## amorphous SiO₂ with 2.1 OSiMe3 and 2.1 OH groups per nm², recoil ejection of OH from the surface, single trajectory, recoil energy 8.33 eV, whole OH group kicked along the outward surface normal, 1 O–Si bond to the surface, group's O atom 4.09 Å below the topmost atom, 1.45 nm² cell, 0 K
r2SCAN molecular dynamics results
remark: may be off, as the trajectory didn't conserve energy well; a learned potential made the glass
highest force resisting detachment of OH from the surface: 4.02 eV/Å
vertical displacement of OH at maximum force: 0.95 angstrom
polar emission angle of OH on clearing the surface: 48 deg
in-plane centre-of-mass kinetic energy of the OH group as it comes free: 0.05 eV
ro-vibrational KE of OH upon detachment from the surface: 0.02 eV
slab kinetic energy as OH clears the surface: 0.83 eV